DFT results

Task: estimate the r²SCAN result for the (110) surface of TiVO4 (C2221) (9.2 Å film) (remark: doubtful: the cells may differ in a second way, such as a distortion that only some of them made, so their differences needn't come from the stated change).
Answer: ionisation energy 5.2 eV